DFT results

Crystal & Symmetry & System & measured & Functional & Remark & Result \\
\hline
ScTe & P63/mmc & +1.5% biaxial strain in the (10-10) plane, other dimensions held & - & DFT-HSE06 & - & calculated band-gap energy 0.0 eV \\
Fe₂WCSn & P4/mmm, no. 123 & - & - & PET-OMat-S (machine-learned potential) & - & Hill shear modulus 80.43 GPa; E_Hill 207.1 GPa; elastic stiffness c11 277.1 GPa; elastic stiffness c12 101.3 GPa; elastic stiffness c13 72.83 GPa; elastic stiffness c33 430.5 GPa \\
InSbSSe2 & P3m1 & - & - & PET-OMAD-S+D3(BJ) (machine-learned potential) & - & elastic stiffness c44 16.70 GPa; Poisson's ratio (Voigt–Reuss–Hill average) 0.311 \\
CsRb₂ReO₄ & P4̄2c, no. 112 & - & - & DFT-r2SCAN & doubtful & m_h* (harmonic average over directions) 4.197 m₀ \\
C₃Cl₃N₃ & C2/c, no. 15 & - & - & r2SCAN+D4 & - & calculated smallest valence-to-conduction band gap at the same k-point 4.311 eV \\
Mn₃SnN & Cmcm, no. 63 & - & Mn3SnN (perovskite, Pm-3m): saturation moment per atom = 0.396 μB (ferromagnetic, per Mn atom) & DFT (LDA) & - & net spin moment 1.0 μB/atom \\
Sc₂Zr₃N₄ & P3̄m1, no. 164 & - & - & DFT-PBEsol & doubtful & average DOS within approximately ±0.2 eV of the Fermi level 0.406 states/eV per atom \\
RhPt₅Ni₄ & P4/mmm, no. 123 & - & - & MACE-MPA-0 (machine-learned potential) & - & lowest zone-center optical phonon frequency (negative if imaginary) 45.29 cm^-1 \\